Simulation summary

Crystal  System  Method  Remark  Result
5-layer stack of BN in Ab Bc Ca Ac Ca stacking  sites lettered from the bottom, anions in capitals  r2SCAN+rVV10  not checked against measurements  interlayer binding energy (per interface) 21.43 meV/Å²; electrostatic potential step (vacuum above minus below) 244.1 mV; out-of-plane 2D polarization (positive upward) 2.161 pC/m
parallel-stacked bilayer MoS2 along the AbA BcB → AbA CaC sliding path  at +2% biaxial strain, sites lettered from the bottom, anions in capitals  rev-vdW-DF2  not checked against measurements; sensitive to the choice of valence shells  interlayer binding energy 22.25 meV/Å²; sliding barrier 17.55 meV per unit cell; sliding barrier per area 1.947 meV/Å²; peak interlayer shear stress 530 MPa
6-monolayer-thick WS2 film with AbA/BcB/CaC/AbA/BcB/CaC stacking order  sites lettered from the bottom, anions in capitals  r2SCAN+rVV10  not checked against measurements  interlayer binding energy (per interface) 22.39 meV/Å²